{"compound": "monoclinic ZrO2", "space_group": "P21/c", "system": "Ge on Zr's site next to Nb on Zr's site, in its lowest form at each charge", "method": "r2SCAN", "remark": "the supercell may bias an open shell's anisotropy; not checked against measurements", "strain derivative of the defect formation energy, dE_f/dε, for biaxial tension in the (001) plane, q = -2, EF at the VBM [meV/%]": -132, "dE^f/dε under [100] uniaxial tension, charge state -2, EF = EV [meV/%]": -140}
{"compound": "α-Al2O3", "space_group": "R-3c", "system": "Zn on Al's site next to a vacancy of Al, in its lowest form at each charge", "method": "r2SCAN", "remark": "the supercell may bias an open shell's anisotropy; not checked against measurements", "strain derivative of the defect formation energy, dE_f/dε, for biaxial tension in the (001) plane, q = -2, EF at the VBM [meV/%]": -361, "strain derivative of the defect formation energy for uniaxial stress along [100] (tensile strain positive), charge state -2, EF at the VBM, minimum over defect orientations [meV/%]": -141, "maximum strain derivative of the defect formation energy over orientations, uniaxial tension along [100], charge state -2, Fermi level at the VBM [meV/%]": -116}
{"compound": "HfZrO4 (hafnium zirconium oxide)", "space_group": "Pc", "system": "complex formed by aluminum at the hafnium position and tantalum at the hafnium position, ordered alloy, ground-state structure in each charge state", "method": "HSE06", "remark": "the supercell may bias an open shell's anisotropy; not checked against measurements", "strain derivative of the defect formation energy, dE_f/dε, for biaxial tension in the (001) plane, q = -1, EF at the VBM [meV/%]": 67, "dE^f/dε under [100] uniaxial tension, charge state -1, EF = EV [meV/%]": 13}
{"compound": "cubic Y2O3", "space_group": "Ia-3", "system": "titanium at the yttrium position, most stable geometry for each charge state", "method": "HSE06", "remark": "the supercell may bias an open shell's anisotropy; not checked against measurements", "strain derivative of the defect formation energy, dE_f/dε, for biaxial tension in the (001) plane, q = -1, EF at the VBM [meV/%]": 31, "strain derivative of the defect formation energy for uniaxial stress along [110] (tensile strain positive), charge state -1, EF at the VBM, minimum over defect orientations [meV/%]": 6, "maximum strain derivative of the defect formation energy over orientations, uniaxial tension along [110], charge state -1, Fermi level at the VBM [meV/%]": 19}
{"compound": "sinoite (Si2N2O)", "system": "complex formed by boron at the silicon position and phosphorus at the silicon position, most stable geometry for each charge state", "method": "HSE06", "remark": "the supercell may bias an open shell's anisotropy; not checked against measurements", "strain derivative of the defect formation energy, dE_f/dε, for biaxial tension in the (001) plane, q = +1, EF at the VBM [meV/%]": 285, "dE^f/dε under [100] uniaxial tension, charge state +1, EF = EV [meV/%]": 126}
{"compound": "MgO (magnesium oxide)", "space_group": "Fm-3m", "system": "complex formed by lithium at the magnesium position and nitrogen at the oxygen position, most stable geometry for each charge state", "method": "r2SCAN", "remark": "the supercell may bias an open shell's anisotropy; not checked against measurements", "lowest (most negative or least positive) strain derivative of the formation energy among defect orientations, (001) biaxial tension, charge state -1, Fermi level at the valence band maximum [meV/%]": -53, "upper bound over defect orientations of the formation energy change per unit tensile biaxial strain in the (001) plane, charge -1, Fermi level at VBM [meV/%]": -42, "strain derivative of the defect formation energy for uniaxial stress along [110] (tensile strain positive), charge state -1, EF at the VBM, minimum over defect orientations [meV/%]": -25, "maximum strain derivative of the defect formation energy over orientations, uniaxial tension along [110], charge state -1, Fermi level at the VBM [meV/%]": -20}
{"compound": "quartz (SiO2)", "space_group": "P3221", "system": "complex formed by sulfur at the oxygen position and sulfur at the oxygen position, most stable geometry for each charge state", "method": "r2SCAN", "remark": "the supercell may bias an open shell's anisotropy; not checked against measurements", "strain derivative of the defect formation energy, dE_f/dε, for biaxial tension in the (001) plane, q = +1, EF at the VBM [meV/%]": -127, "strain derivative of the defect formation energy for uniaxial stress along [100] (tensile strain positive), charge state +1, EF at the VBM, minimum over defect orientations [meV/%]": -57, "maximum strain derivative of the defect formation energy over orientations, uniaxial tension along [100], charge state +1, Fermi level at the VBM [meV/%]": -44}
{"compound": "rutile SnO2", "space_group": "P42/mnm", "system": "complex formed by aluminum at the tin position and gallium at the tin position, most stable geometry for each charge state", "method": "HSE06", "remark": "the supercell may bias an open shell's anisotropy; not checked against measurements", "strain derivative of the defect formation energy, dE_f/dε, for biaxial tension in the (001) plane, q = -1, EF at the VBM [meV/%]": 110, "dE^f/dε under [100] uniaxial tension, charge state -1, EF = EV [meV/%]": 23}
{"compound": "polar orthorhombic HfO2", "space_group": "Pca21", "system": "complex formed by strontium at the hafnium position and the oxygen vacancy, most stable geometry for each charge state", "method": "DD-r²SCAN", "remark": "the supercell may bias an open shell's anisotropy; not checked against measurements", "strain derivative of the defect formation energy, dE_f/dε, for biaxial tension in the (001) plane, q = -1, EF at the VBM [meV/%]": -157, "dE^f/dε under [100] uniaxial tension, charge state -1, EF = EV [meV/%]": -37}
{"compound": "rutile GeO2", "system": "mercury at the germanium position, most stable geometry for each charge state", "method": "HSE06", "remark": "the supercell may bias an open shell's anisotropy; not checked against measurements", "strain derivative of the formation energy in charge state 0 under tensile biaxial strain in the (001) plane [meV/%]": -164, "strain derivative of the defect formation energy under uniaxial tension along [100], charge state 0 [meV/%]": -45}
{"compound": "O4 Si1 Zr1", "space_group": "I41/amd", "system": "complex formed by phosphorus at the silicon position and the silicon vacancy, most stable geometry for each charge state", "method": "r2SCAN", "remark": "the supercell may bias an open shell's anisotropy; not checked against measurements", "strain derivative of the formation energy in charge state 0 under tensile biaxial strain in the (001) plane [meV/%]": -115, "dE_f/dε for uniaxial stress ∥ [100] (ε > 0 in tension, q = 0, min. over orientations) [meV/%]": -105, "highest slope of formation energy vs. tensile strain among defect orientations, uniaxial stress along [100], charge 0 [meV/%]": -5}
{"compound": "HfSiO4", "space_group": "I41/amd", "system": "Y on Hf's site next to Y on Hf's site, in its lowest form at each charge", "method": "HSEsol", "remark": "the supercell may bias an open shell's anisotropy; not checked against measurements", "strain derivative of the defect formation energy, dE_f/dε, for biaxial tension in the (001) plane, q = -1, EF at the VBM [meV/%]": -372, "strain derivative of the defect formation energy for uniaxial stress along [100] (tensile strain positive), charge state -1, EF at the VBM, minimum over defect orientations [meV/%]": -187, "maximum strain derivative of the defect formation energy over orientations, uniaxial tension along [100], charge state -1, Fermi level at the VBM [meV/%]": -163}
{"compound": "rhombohedral perovskite LaAlO3", "system": "complex formed by hafnium at the aluminum position and the hydrogen interstitial, most stable geometry for each charge state", "method": "HSE06", "remark": "rough, as the host's stress is far from linear; the supercell may bias an open shell's anisotropy; not checked against measurements", "strain derivative of the defect formation energy, dE_f/dε, for biaxial tension in the (001) plane, q = +1, EF at the VBM [meV/%]": -391, "strain derivative of the defect formation energy for uniaxial stress along [100] (tensile strain positive), charge state +1, EF at the VBM, minimum over defect orientations [meV/%]": -195, "maximum strain derivative of the defect formation energy over orientations, uniaxial tension along [100], charge state +1, Fermi level at the VBM [meV/%]": -23}
{"compound": "alpha-CaF2", "system": "complex formed by oxygen at the fluorine position and oxygen at the fluorine position, most stable geometry for each charge state", "method": "DD-r²SCAN", "remark": "the supercell may bias an open shell's anisotropy; not checked against measurements", "lowest (most negative or least positive) strain derivative of the formation energy among defect orientations, (001) biaxial tension, charge state +2, Fermi level at the valence band maximum [meV/%]": -131, "upper bound over defect orientations of the formation energy change per unit tensile biaxial strain in the (001) plane, charge +2, Fermi level at VBM [meV/%]": -128, "strain derivative of the defect formation energy for uniaxial stress along [110] (tensile strain positive), charge state +2, EF at the VBM, minimum over defect orientations [meV/%]": -84, "maximum strain derivative of the defect formation energy over orientations, uniaxial tension along [110], charge state +2, Fermi level at the VBM [meV/%]": 11}
{"compound": "anatase (TiO2)", "system": "complex formed by nitrogen at the oxygen position and yttrium at the titanium position, most stable geometry for each charge state", "method": "HSE06", "remark": "the supercell may bias an open shell's anisotropy; not checked against measurements", "strain derivative of the defect formation energy, dE_f/dε, for biaxial tension in the (001) plane, q = +1, EF at the VBM [meV/%]": -149, "strain derivative of the defect formation energy for uniaxial stress along [100] (tensile strain positive), charge state +1, EF at the VBM, minimum over defect orientations [meV/%]": -82, "maximum strain derivative of the defect formation energy over orientations, uniaxial tension along [100], charge state +1, Fermi level at the VBM [meV/%]": -37}
{"compound": "β-Ga2O3", "system": "complex formed by iron at the gallium position and zirconium at the gallium position, most stable geometry for each charge state", "method": "DD-r²SCAN", "remark": "the supercell may bias an open shell's anisotropy; not checked against measurements", "strain derivative of the defect formation energy, dE_f/dε, for biaxial tension in the (001) plane, q = +1, EF at the VBM [meV/%]": -175, "dE^f/dε under [100] uniaxial tension, charge state +1, EF = EV [meV/%]": -36}